InGaZnO4 in P2/m, no. 10, O interstitial, Ga and Zn ordered in rows, charge -2, atom: Ga with 5 O at 1.87 to 1.98 Å, 1.9 Å from the defect / HSE06 ΔSCF on r2SCAN geometries (remark: such values missed their lab check, which had only other elements) / core-level Ga 2p binding-energy shift (relative to the perfect crystal): -1.10 eV
methylated amorphous SiO2 (a model of SiOCH), with 2.8 Si-CH3 and 1.4 OH per nm², reaction OH* + Hhfac → hfac* + H2O (Hhfac = hexafluoroacetylacetone (enol)), 1.45 nm² cell, gas at 10 Pa / transition-state theory on r2SCAN+rVV10 (remark: this method missed its lab check on sticking probabilities; one patch of a glass that a learned potential made; the slab may have a lower form) / Arrhenius activation energy of the reaction from the adsorbed state (250 °C): 1.12 eV / log10 of the prefactor of the reaction from the adsorbed state in s⁻¹ (250 °C): 12.6 / log10 of the rate constant of the reaction from the adsorbed state in s⁻¹ (250 °C): 1.8 / log10 of the reverse rate constant in s⁻¹ (250 °C): 7.5 / log10 of the reaction probability per collision (250 °C): -9.2